gray selenium (Se), biaxial ε_∥ = +2%, (11-20) plane; PBE+D3(BJ); energy relative to the unstrained cell 4.294 meV/atom; mean in-plane stress, positive in tension 1.427 GPa